DFT results

formula & system & functional & remark & result \\
\hline
adsorbate-free buckled-dimer Si(100)-p(2×2) surface & one impact of a neutral 50 eV Ar atom, incident at 75° from the normal, on a line that passes 0.90 Å from Si at the top and 1.96 Å from Si 0.7 Å below the top, slab at 0 K, depths below the host's highest atom, negative above it & r2SCAN molecular dynamics & one trajectory, not a mean & kinetic energy of the slab (at 0.8 fs) 0.00 eV; kinetic energy of the slab (at 5 fs) 0.00 eV; kinetic energy of the slab (at 9.2 fs) 0.00 eV; kinetic energy of the slab (at 13.4 fs) 0.01 eV; kinetic energy of the slab (at 17.6 fs) 0.04 eV; kinetic energy of the slab (at 21.8 fs) 0.07 eV \\
rearranged form of amorphous SiO2 with F & one impact of a neutral 15 eV Ar atom, incident along the normal, aimed at a point 0.1 Å from the highest Si atom, on a line that passes 0.89 Å from F 0.8 Å above the top and 0.10 Å from Si 0.4 Å below the top, slab at 0 K, depths below the host's highest atom, negative above it & r2SCAN molecular dynamics & the total energy wasn't well conserved; one trajectory, not a mean; a learned potential made the glass & kinetic energy of the slab (at 1.3 fs) 0.00 eV; kinetic energy of the slab (at 8.9 fs) 0.00 eV; kinetic energy of the slab (at 16.7 fs) 0.08 eV; kinetic energy of the slab (at 25.5 fs) 2.75 eV; kinetic energy of the slab (at 39.3 fs) 6.77 eV; kinetic energy of the slab (at 65.9 fs) 4.17 eV \\
uncovered Pt(111) substrate & one impact of a neutral 6.8 eV Xe atom, approach at 45° from perpendicular, extrapolated incoming path passing two first-layer Pt atoms at 1.63 and 1.95 Å, target temperature 0 K, depth increasing inward from the highest host atom & r2SCAN molecular dynamics & one trajectory, not a mean & kinetic energy of the slab (at 132.3 fs) 0.64 eV; kinetic energy of the slab (at 189.7 fs) 1.18 eV; kinetic energy of the slab (at 244.4 fs) 0.85 eV; kinetic energy of the slab (at 298.7 fs) 0.95 eV; kinetic energy of the slab (at 353.4 fs) 1.47 eV; kinetic energy of the slab (at 394.4 fs) 1.55 eV \\
rearranged a-Si$_3$N$_4$ slab with NH$_2$ and NH species & one impact of a neutral 25 eV Ar atom, incident along the normal, aimed at a point 0.1 Å from the highest Si atom, on a line that passes 0.60 Å from H 0.7 Å above the top and 0.66 Å from N at the top, slab at 0 K, depths below the host's highest atom, negative above it & r2SCAN molecular dynamics & the total energy wasn't well conserved; one trajectory, not a mean; a learned potential made the glass & kinetic energy of the slab (at 1.2 fs) 0.00 eV; kinetic energy of the slab (at 7.1 fs) 0.00 eV; kinetic energy of the slab (at 13 fs) 0.05 eV; kinetic energy of the slab (at 19 fs) 1.44 eV; kinetic energy of the slab (at 24.1 fs) 4.56 eV; kinetic energy of the slab (at 26.5 fs) 7.10 eV \\